First-principles data

1. α-cristobalite SiO2(101) with a single-silanol density of 4.9 nm⁻², reaction O-SiH2(NEt2)* + NH3 → O-SiH(NH2)(NEt2)* + H2 (co-reactant's ligand exchange; following O-H* + SiH2(NEt2)2 → O-SiH2(NEt2)* + HNEt2; the grafted Si is bonded to one O of the surface), 1.63 nm² supercell: transition-state theory on HSE06-D3(BJ)//r2SCAN+rVV10 (remark: r2SCAN+rVV10 missed its lab check on barriers; a higher saddle may lie on the way) log_10 r for barrier crossing from the gas phase (r in s⁻¹ per unoccupied site, p = 1 Torr, T = 100 °C) -8.2, log_10 r for barrier crossing from the gas phase (r in s⁻¹ per unoccupied site, p = 1 Torr, T = 200 °C) -6.1, log_10 r for barrier crossing from the gas phase (r in s⁻¹ per unoccupied site, p = 1 Torr, T = 300 °C) -4.8, log_10 r for barrier crossing from the gas phase (r in s⁻¹ per unoccupied site, p = 1 Torr, T = 400 °C) -3.8, log10 k for the surface reaction of the adsorbed reactant (k in s⁻¹, 100 °C) -6.1, log10 k for the surface reaction of the adsorbed reactant (k in s⁻¹, 200 °C) -2.4